AlFeZnO4 in Imma
functional: r2SCAN+U
net magnetization: 0.0 Bohr magnetons per atom

PdW3B3 in Cmcm
functional: r²SCAN
11 component of the elastic stiffness tensor in Voigt notation: 522 GPa
12 component of the elastic stiffness tensor in Voigt notation: 272 GPa
13 component of the elastic stiffness tensor in Voigt notation: 232 GPa
22 component of the elastic stiffness tensor in Voigt notation: 472 GPa
23 component of the elastic stiffness tensor in Voigt notation: 217 GPa
33 component of the elastic stiffness tensor in Voigt notation: 477 GPa

VICl in C2/m
functional: r2SCAN+U+rVV10 shifted to the HSE06 gap
direct absorption edge (α = 1 μm⁻¹): 3.87 eV
calculated absorption onset energy minus bandgap: 0.14 eV
direct absorption edge (α = 10 μm⁻¹): 4.27 eV
direct contribution to the absorption coefficient at 589 nm: 0.00 per μm
ideal PCE at 0.5 μm absorber thickness (direct transitions only): 0.2 %

CrPd3O6 in Cmmm
functional: r²SCAN
net magnetization: 0.0 Bohr magnetons per atom

RuHg2RbBr8 in P-1
functional: HSE06
maximum absolute site-projected moment within Ru spheres: 0.78 Bohr magnetons

PaCrCoO6 in P-1
functional: HSE06
calculated energy band gap: 2.1 eV

KO2F2 in C2/m
functional: r2SCAN+rVV10
electric field gradient V_zz at K: -1.20 ×10²¹ V/m²
EFG asymmetry parameter η at the K site: 0.45
K NQCC (absolute value): 1.74 MHz
position of the highest-frequency peak in the potassium NQR spectrum: 0.901 MHz
electric field gradient V_zz at O: -13.8 ×10²¹ V/m²
EFG asymmetry parameter η at the O site: 0.57

Gd3YO6 in R-3
functional: r2SCAN shifted to the HSE06 gap
long-wavelength refractive index: 1.94
clamped-ion dielectric permittivity ε(∞): 3.75
index of refraction at 589 nm: 1.97
Δn(λ → ∞): 0.001
birefringence Δn at 589 nm: 0.001
Abbe coefficient: 42